Compound; Symmetry; System; Theory; Lowest ω_opt(Γ) (< 0 if imaginary) [cm^-1]; Average ε∞; Static refractive index n(0) averaged over directions
ordered GaSe0.75S1.25; P1, no. 1; -2.4% equibiaxial strain in (001); DFT (r2SCAN); 53.35; 6.337; 2.517
AgLi2AsS4; I-42m, no. 121; +4.5% equibiaxial strain in (100); DFT (r2SCAN); 52.62; 5.245; 2.290